Relaxed structures from a DFT study of the etch step (*N)2(*NH)SiF + HF(g) → (*N)(*NH)SiF2 + *NH (HF breaking the Si-N back bond (to *N), with a neighbouring group of the surface as the proton's relay) on β-Si3N4(0001) with 6.0 OH and 6.0 NH per nm²

They can include metastable forms, forms that only their symmetry keeps from distorting, and reference structures, such as a clean host or a free molecule. Many lattices were held, and may come from another functional. Learned potentials proposed many of the starting structures, and made any amorphous part.

A slab (2 F, 36 H, 60 N, 8 O and 45 Si atoms), relaxed in r2SCAN+rVV10 with the first 60 atoms held:
151
Lattice="13.1581 0 0 -6.5791 11.3953 0 0 0 22.5" pbc="T T F"
H 10.907 0.976 6
H 6.859 1.361 6
H 1.971 1.461 6
H 4.328 4.775 6
H 0.28 5.159 6
H 8.55 5.26 6
H -2.251 8.573 6
H 6.859 8.958 6
H 1.971 9.058 6
H 4.546 1.866 6.36
H -0.657 2.727 6.36
H 9.269 3.005 6.359
H -2.033 5.664 6.36
H 5.922 6.525 6.36
H 2.689 6.803 6.359
H 4.546 9.463 6.36
H -0.657 10.323 6.36
H -3.89 10.602 6.359
N 8.772 0 7.197
Si 10.487 0.212 7.197
Si 7.731 1.379 7.197
Si 1.52 2.207 7.197
N -0.203 2.392 7.197
N 4.609 2.426 7.197
N 8.752 2.779 7.197
N 2.193 3.798 7.197
Si 3.908 4.011 7.197
Si 1.152 5.177 7.197
Si 8.099 6.006 7.197
N -1.97 6.225 7.197
N 6.376 6.191 7.197
N 2.173 6.577 7.197
N -4.386 7.597 7.197
Si -2.672 7.809 7.197
Si 7.731 8.975 7.197
Si 1.52 9.804 7.197
N -0.203 9.989 7.197
N 4.609 10.023 7.197
N -4.406 10.375 7.197
N 4.386 0 8.649
N 10.985 1.02 8.649
N 1.97 1.372 8.649
N 6.783 1.406 8.649
Si 5.059 1.591 8.649
Si -1.152 2.42 8.649
Si 9.251 3.586 8.649
N -2.193 3.799 8.649
N 4.406 4.818 8.649
N 0.203 5.205 8.649
N 8.549 5.171 8.649
Si -1.52 5.389 8.649
Si 5.427 6.218 8.649
Si 2.672 7.384 8.649
N 4.386 7.597 8.649
N -2.173 8.617 8.649
N 1.97 8.969 8.649
N 6.782 9.003 8.649
Si 5.059 9.188 8.649
Si -1.152 10.017 8.649
Si -3.908 11.183 8.649
N 8.772 0.012 10.118
Si 10.494 0.208 10.102
Si 7.739 1.402 10.1
Si 1.507 2.215 10.079
N -0.218 2.4 10.109
N 4.63 2.423 10.094
N 8.779 2.793 10.106
Si 3.91 4 10.105
Si 1.16 5.198 10.106
Si 8.081 5.991 10.104
N -1.968 6.2 10.1
N 6.349 6.166 10.109
N 2.187 6.597 10.099
N 8.769 7.579 10.116
Si -2.67 7.791 10.097
Si 7.74 8.968 10.093
Si 1.508 9.818 10.092
N -0.217 9.988 10.099
N 4.616 10.014 10.098
N -4.379 10.351 10.083
N 2.189 3.804 10.151
N 2.076 1.326 11.4
Si 2.687 7.436 11.541
N -2.169 8.589 11.547
N 1.957 8.993 11.539
N 6.799 9.008 11.539
Si -3.876 11.147 11.538
N 10.997 1.003 11.556
N 6.79 1.448 11.551
Si 5.068 1.583 11.554
Si -1.129 2.394 11.599
Si 9.266 3.594 11.578
N 4.357 4.802 11.579
N 8.535 5.162 11.553
N 0.22 5.257 11.564
Si -1.508 5.391 11.57
Si 5.401 6.196 11.573
Si 5.088 9.199 11.563
Si -1.149 9.983 11.57
N -2.156 3.787 11.705
N 4.401 7.61 11.651
N -2.162 11.376 11.674
H 2.451 1.953 12.099
H 0.233 1.16 12.79
N 4.455 2.441 12.932
N -4.45 10.347 12.933
Si 10.451 0.238 13.024
Si 7.719 1.366 13.015
N -0.109 2.109 12.993
N 8.756 2.733 12.979
Si 1.12 5.311 13.044
Si 8.113 6.011 13.015
N -2.049 6.248 12.96
N 6.405 6.198 12.974
N 2.218 6.596 12.954
Si -2.713 7.836 13.021
Si 7.723 8.964 13.014
Si 1.546 9.815 13.016
N -0.157 9.979 12.976
N 4.574 10.066 12.965
N 8.754 0.006 13.129
Si 3.817 4.033 13.054
N 8.753 7.597 13.133
N 2.095 3.913 13.356
H 4.069 1.796 13.617
H 9.521 2.618 13.648
H -2.523 5.624 13.618
H 2.98 6.503 13.624
H 6.109 6.919 13.636
H 4.148 9.44 13.65
H -0.481 10.675 13.649
H -3.907 10.535 13.77
Si 1.13 2.688 14.037
H -0.684 5.902 14.127
H 5.293 5.167 14.208
O 10.842 1.121 14.337
O 6.721 1.323 14.308
F 2.092 1.447 14.344
H 11.706 1.565 14.254
H 6.025 1.996 14.28
H 8.466 4.236 14.251
O 4.376 4.865 14.341
O 8.642 5.189 14.322
O 0.121 5.379 14.316
H 1.878 8.076 14.317
O -2.242 8.667 14.337
H -1.316 8.95 14.288
O 6.749 8.901 14.323
O 2.094 9.02 14.332
H 6.065 9.586 14.313
F 0.522 2.987 15.457

A slab (2 F, 36 H, 60 N, 8 O and 45 Si atoms), relaxed in r2SCAN+rVV10 with the first 60 atoms held:
151
Lattice="13.1581 0 0 -6.5791 11.3953 0 0 0 22.5" pbc="T T F"
H 10.907 0.976 6
H 6.859 1.361 6
H 1.971 1.461 6
H 4.328 4.775 6
H 0.28 5.159 6
H 8.55 5.26 6
H -2.251 8.573 6
H 6.859 8.958 6
H 1.971 9.058 6
H 4.546 1.866 6.36
H -0.657 2.727 6.36
H 9.269 3.005 6.359
H -2.033 5.664 6.36
H 5.922 6.525 6.36
H 2.689 6.803 6.359
H 4.546 9.463 6.36
H -0.657 10.323 6.36
H -3.89 10.602 6.359
N 8.772 0 7.197
Si 10.487 0.212 7.197
Si 7.731 1.379 7.197
Si 1.52 2.207 7.197
N -0.203 2.392 7.197
N 4.609 2.426 7.197
N 8.752 2.779 7.197
N 2.193 3.798 7.197
Si 3.908 4.011 7.197
Si 1.152 5.177 7.197
Si 8.099 6.006 7.197
N -1.97 6.225 7.197
N 6.376 6.191 7.197
N 2.173 6.577 7.197
N -4.386 7.597 7.197
Si -2.672 7.809 7.197
Si 7.731 8.975 7.197
Si 1.52 9.804 7.197
N -0.203 9.989 7.197
N 4.609 10.023 7.197
N -4.406 10.375 7.197
N 4.386 0 8.649
N 10.985 1.02 8.649
N 1.97 1.372 8.649
N 6.783 1.406 8.649
Si 5.059 1.591 8.649
Si -1.152 2.42 8.649
Si 9.251 3.586 8.649
N -2.193 3.799 8.649
N 4.406 4.818 8.649
N 0.203 5.205 8.649
N 8.549 5.171 8.649
Si -1.52 5.389 8.649
Si 5.427 6.218 8.649
Si 2.672 7.384 8.649
N 4.386 7.597 8.649
N -2.173 8.617 8.649
N 1.97 8.969 8.649
N 6.782 9.003 8.649
Si 5.059 9.188 8.649
Si -1.152 10.017 8.649
Si -3.908 11.183 8.649
N 8.777 0.008 10.128
Si 10.501 0.21 10.11
Si 7.739 1.394 10.096
Si 1.51 2.214 10.082
N -0.214 2.395 10.114
N 4.631 2.422 10.094
N 8.769 2.787 10.096
N 2.19 3.804 10.145
Si 3.911 3.999 10.103
Si 1.158 5.196 10.107
Si 8.08 5.996 10.101
N -1.967 6.202 10.097
N 6.35 6.17 10.106
N 2.186 6.594 10.096
N 8.771 7.581 10.116
Si -2.668 7.789 10.097
Si 7.742 8.971 10.093
Si 1.506 9.814 10.094
N -0.219 9.99 10.101
N 4.621 10.015 10.101
N -4.386 10.361 10.087
N 2.055 1.342 11.421
N 6.792 1.436 11.547
N 8.52 5.159 11.549
Si 2.684 7.422 11.541
N -2.166 8.58 11.55
N 1.951 8.982 11.541
N 6.803 8.997 11.539
Si -3.896 11.159 11.548
N 11.003 1.004 11.582
Si 5.069 1.58 11.551
Si -1.11 2.403 11.607
Si 9.26 3.597 11.555
N 4.369 4.796 11.574
N 0.218 5.252 11.563
Si -1.511 5.38 11.564
Si 5.403 6.193 11.568
N 4.398 7.602 11.643
Si 5.095 9.184 11.555
Si -1.163 9.984 11.568
N -2.179 3.785 11.652
N -2.174 11.38 11.669
H 2.476 1.975 12.087
N 4.487 2.439 12.938
N 2.221 6.573 12.948
N -4.426 10.316 12.928
Si 10.449 0.197 13.004
Si 7.721 1.358 13.005
N 8.76 2.723 12.959
Si 1.121 5.277 13.046
Si 8.109 6.003 13.014
N -2.047 6.234 12.958
N 6.401 6.199 12.973
Si -2.71 7.822 13.022
Si 7.731 8.955 13.013
Si 1.529 9.797 13.013
N -0.169 9.982 12.975
N 4.562 10.031 12.965
N -0.225 2.368 13.088
Si 3.835 4.027 13.05
N 8.755 7.582 13.143
N 2.172 11.385 13.142
N 2.119 3.883 13.324
H 4.072 1.795 13.608
H 9.531 2.65 13.622
H -2.507 5.608 13.621
H 2.986 6.475 13.614
H 6.109 6.926 13.629
H 4.112 9.393 13.621
H -0.492 10.676 13.65
H -0.946 2.18 13.795
H -3.913 10.537 13.775
Si 1.17 2.638 13.999
H 8.429 4.215 14.226
H 5.299 5.177 14.198
H -0.648 5.91 14.157
O 10.902 1.066 14.339
O 6.744 1.332 14.316
F 2.151 1.395 14.251
H 6.027 1.984 14.263
O 4.386 4.864 14.338
O 8.623 5.163 14.318
O 0.161 5.397 14.345
H 1.879 8.049 14.294
O -2.23 8.641 14.344
H -1.306 8.93 14.283
O 6.746 8.906 14.317
O 2.073 9 14.331
H 6.06 9.59 14.27
H 10.438 0.841 15.152
F 0.669 2.885 15.48

A slab (2 F, 36 H, 60 N, 8 O and 45 Si atoms), relaxed in r2SCAN+rVV10 with the first 60 atoms held:
151
Lattice="13.1581 0 0 -6.5791 11.3953 0 0 0 22.5" pbc="T T F"
H 10.907 0.976 6
H 6.859 1.361 6
H 1.971 1.461 6
H 4.328 4.775 6
H 0.28 5.159 6
H 8.55 5.26 6
H -2.251 8.573 6
H 6.859 8.958 6
H 1.971 9.058 6
H 4.546 1.866 6.36
H -0.657 2.727 6.36
H 9.269 3.005 6.359
H -2.033 5.664 6.36
H 5.922 6.525 6.36
H 2.689 6.803 6.359
H 4.546 9.463 6.36
H -0.657 10.323 6.36
H -3.89 10.602 6.359
N 8.772 0 7.197
Si 10.487 0.212 7.197
Si 7.731 1.379 7.197
Si 1.52 2.207 7.197
N -0.203 2.392 7.197
N 4.609 2.426 7.197
N 8.752 2.779 7.197
N 2.193 3.798 7.197
Si 3.908 4.011 7.197
Si 1.152 5.177 7.197
Si 8.099 6.006 7.197
N -1.97 6.225 7.197
N 6.376 6.191 7.197
N 2.173 6.577 7.197
N -4.386 7.597 7.197
Si -2.672 7.809 7.197
Si 7.731 8.975 7.197
Si 1.52 9.804 7.197
N -0.203 9.989 7.197
N 4.609 10.023 7.197
N -4.406 10.375 7.197
N 4.386 0 8.649
N 10.985 1.02 8.649
N 1.97 1.372 8.649
N 6.783 1.406 8.649
Si 5.059 1.591 8.649
Si -1.152 2.42 8.649
Si 9.251 3.586 8.649
N -2.193 3.799 8.649
N 4.406 4.818 8.649
N 0.203 5.205 8.649
N 8.549 5.171 8.649
Si -1.52 5.389 8.649
Si 5.427 6.218 8.649
Si 2.672 7.384 8.649
N 4.386 7.597 8.649
N -2.173 8.617 8.649
N 1.97 8.969 8.649
N 6.782 9.003 8.649
Si 5.059 9.188 8.649
Si -1.152 10.017 8.649
Si -3.908 11.183 8.649
N 8.773 0.013 10.13
Si 10.497 0.209 10.107
Si 7.734 1.401 10.099
Si 1.508 2.208 10.095
N -0.22 2.409 10.121
N 4.598 2.415 10.094
N 8.77 2.791 10.099
N 2.182 3.802 10.139
Si 3.898 4.003 10.103
Si 1.154 5.195 10.107
Si 8.083 5.994 10.1
N -1.964 6.206 10.096
N 6.351 6.165 10.105
N 2.181 6.594 10.094
N 8.769 7.576 10.112
Si -2.672 7.793 10.096
Si 7.745 8.965 10.09
Si 1.504 9.818 10.091
N -0.218 9.996 10.097
N 4.617 10.016 10.1
N -4.347 10.321 10.069
N 1.943 1.281 11.453
N 6.778 1.452 11.545
N 8.555 5.177 11.542
Si 2.682 7.432 11.532
N -2.165 8.588 11.547
N 1.943 8.989 11.541
N 6.802 9.003 11.536
Si -3.89 11.141 11.533
N 10.994 1.008 11.58
Si 5.05 1.592 11.556
Si -1.133 2.415 11.6
Si 9.255 3.606 11.559
N 4.349 4.803 11.576
N 0.214 5.256 11.566
Si -1.516 5.391 11.565
Si 5.408 6.19 11.571
N 4.394 7.6 11.633
Si 5.094 9.179 11.554
Si -1.167 9.994 11.557
N -2.182 11.39 11.646
N -2.181 3.794 11.667
H 1.14 1.209 12.078
N 6.427 6.164 12.925
N 2.214 6.596 12.947
N -4.443 10.324 12.919
Si 10.431 0.195 12.996
Si 7.705 1.372 13.006
N 4.478 2.435 12.959
N 8.754 2.728 12.956
Si 3.82 4.017 13.027
Si 1.113 5.302 13.046
Si 8.111 6.01 13.009
N -2.042 6.246 12.963
Si -2.708 7.835 13.022
Si 7.718 8.947 13.02
Si 1.516 9.807 13.011
N -0.181 10.002 12.968
N 4.55 10.034 12.955
N 8.736 0 13.148
N -0.195 2.297 13.06
N 8.761 7.59 13.14
N 2.107 3.913 13.339
H 3.92 1.784 13.51
H 9.51 2.678 13.635
H -2.517 5.621 13.617
H 3.002 6.489 13.583
H 4.127 9.393 13.626
H -0.497 10.706 13.636
H -0.883 1.984 13.761
H 5.96 6.371 13.801
H -3.926 10.544 13.763
Si 1.179 2.659 13.989
H -0.662 5.926 14.147
H 5.946 1.95 14.172
O 10.91 1.064 14.326
F 2.147 1.417 14.294
O 6.711 1.355 14.301
H 8.376 4.251 14.274
O 4.397 4.903 14.302
O 8.628 5.186 14.324
O 0.152 5.421 14.345
H 1.87 8.048 14.255
O -2.223 8.659 14.34
O 6.763 8.947 14.34
H -1.305 8.961 14.263
O 2.046 9.001 14.33
H 6.082 9.634 14.288
H 3.918 4.751 15.123
H 10.474 0.839 15.153
F 0.643 2.918 15.46

A slab (2 F, 36 H, 60 N, 8 O and 45 Si atoms), relaxed in r2SCAN+rVV10 with the first 60 atoms held:
151
Lattice="13.1581 0 0 -6.5791 11.3953 0 0 0 22.5" pbc="T T F"
H 10.907 0.976 6
H 6.859 1.361 6
H 1.971 1.461 6
H 4.328 4.775 6
H 0.28 5.159 6
H 8.55 5.26 6
H -2.251 8.573 6
H 6.859 8.958 6
H 1.971 9.058 6
H 4.546 1.866 6.36
H -0.657 2.727 6.36
H 9.268 3.005 6.359
H -2.033 5.664 6.36
H 5.922 6.525 6.36
H 2.69 6.803 6.359
H 4.546 9.463 6.36
H -0.657 10.323 6.36
H -3.89 10.602 6.359
N 8.772 0 7.197
Si 10.487 0.212 7.197
Si 7.731 1.378 7.197
Si 1.52 2.207 7.197
N -0.203 2.392 7.197
N 4.609 2.426 7.197
N 8.752 2.779 7.197
N 2.193 3.798 7.197
Si 3.908 4.011 7.197
Si 1.152 5.177 7.197
Si 8.099 6.006 7.197
N -1.97 6.225 7.197
N 6.376 6.19 7.197
N 2.173 6.577 7.197
N -4.386 7.597 7.197
Si -2.672 7.809 7.197
Si 7.731 8.975 7.197
Si 1.52 9.804 7.197
N -0.203 9.989 7.197
N 4.609 10.023 7.197
N -4.406 10.375 7.197
N 4.386 0 8.649
N 10.985 1.02 8.649
N 1.97 1.372 8.649
N 6.782 1.406 8.649
Si 5.059 1.591 8.649
Si -1.152 2.42 8.649
Si 9.251 3.586 8.649
N -2.193 3.798 8.649
N 4.406 4.818 8.649
N 0.203 5.205 8.649
N 8.549 5.171 8.649
Si -1.52 5.39 8.649
Si 5.427 6.218 8.649
Si 2.672 7.384 8.649
N 4.386 7.597 8.649
N -2.173 8.617 8.649
N 1.97 8.969 8.649
N 6.782 9.003 8.649
Si 5.059 9.188 8.649
Si -1.152 10.017 8.649
Si -3.908 11.183 8.649
N 8.773 0.013 10.13
Si 10.495 0.213 10.108
Si 7.732 1.4 10.1
Si 1.51 2.211 10.095
N -0.219 2.413 10.12
N 4.598 2.411 10.093
N 8.769 2.791 10.1
N 2.185 3.805 10.138
Si 3.901 4.001 10.103
Si 1.155 5.196 10.109
Si 8.077 5.992 10.102
N -1.969 6.204 10.097
N 6.348 6.171 10.106
N 2.185 6.596 10.098
N 8.768 7.572 10.117
Si -2.673 7.793 10.096
Si 7.747 8.965 10.088
Si 1.505 9.817 10.092
N -0.218 9.992 10.098
N 4.617 10.019 10.098
N -4.346 10.319 10.07
N 1.946 1.282 11.448
N 6.778 1.451 11.546
Si 2.683 7.431 11.539
N -2.17 8.586 11.548
N 1.946 8.99 11.542
N 6.802 9.009 11.534
Si -3.889 11.146 11.532
N 10.996 1.012 11.58
Si 5.048 1.591 11.558
Si -1.129 2.42 11.603
Si 9.252 3.601 11.562
N 4.367 4.795 11.57
N 8.516 5.162 11.553
N 0.215 5.261 11.568
Si -1.513 5.391 11.566
Si 5.399 6.193 11.566
N 4.398 7.607 11.639
Si 5.093 9.188 11.551
Si -1.167 9.991 11.56
N -2.182 11.386 11.646
N -2.184 3.796 11.668
H 1.158 1.235 12.093
N -4.444 10.337 12.926
Si 10.431 0.2 12.996
Si 7.702 1.368 13.008
N 4.479 2.433 12.955
N 8.754 2.725 12.963
Si 3.825 4.019 13.042
Si 8.104 6.013 13.014
N -2.054 6.244 12.959
N 6.399 6.208 12.968
N 2.222 6.597 12.954
Si -2.714 7.832 13.022
Si 7.725 8.963 13.01
Si 1.517 9.806 13.012
N -0.18 9.995 12.97
N 4.552 10.037 12.958
N 8.737 -0.001 13.143
N -0.185 2.305 13.057
Si 1.119 5.306 13.051
N 8.751 7.594 13.141
N 2.114 3.92 13.334
H 3.937 1.787 13.526
H 9.52 2.655 13.631
H -2.517 5.618 13.62
H 2.998 6.474 13.605
H 6.097 6.925 13.631
H 4.098 9.397 13.611
H -0.499 10.695 13.641
H -0.868 1.981 13.757
H -3.921 10.555 13.767
Si 1.186 2.675 14
H -0.664 5.929 14.144
H 5.946 1.938 14.193
H 8.414 4.234 14.245
H 5.298 5.16 14.199
O 10.91 1.074 14.32
O 6.713 1.344 14.305
F 2.144 1.425 14.293
O 4.377 4.872 14.323
O 8.619 5.18 14.322
O 0.147 5.422 14.34
H 1.884 8.058 14.284
O -2.238 8.654 14.343
H -1.316 8.947 14.283
O 6.74 8.916 14.314
O 2.058 9.012 14.333
H 6.046 9.592 14.261
H 10.5 0.836 15.159
F 0.629 2.923 15.461
